r2SCAN+rVV10 gives a single Sr adatom on suspended graphene containing a divacancy with its 4 edge atoms alternately replaced by N and O (at its final position after adsorption) a Bader charge of Sr of 1.62 e, a Hirshfeld moment of Sr of 0.00 μB, a net spin moment of 0.0 μB, a shortest Sr-N distance of 2.37 Å, a shortest Sr-O distance of 2.41 Å and a shortest Sr-C distance of 2.87 Å.
r2SCAN+rVV10 predicts that lone Sr adatom on a suspended h-BN sheet, one layer thick, with one SW defect (where the adatom comes to rest after approaching the upper face) (remark: the atom heals the defect) has a Bader charge of Sr of 1.52 e, a Hirshfeld moment of Sr of 0.00 μB, a net spin moment of 0.0 μB, a shortest Sr-N distance of 2.25 Å and a shortest Sr-B distance of 2.60 Å.